First-principles data

| Formula | Space group | Case | Theory | Volume [Å³/atom] |
|---|---|---|---|---|
| Cs4AuCuAs2 | C2/m | at 8 GPa | DFT (PBEsol) | 26.7 |